* Ca5Sn2As6 in Pbam: r2SCAN meta-GGA V/N 25.8 Å³/atom
* Hf7O16W in Fm-3m: r2SCAN0 V/N 10.6 Å³/atom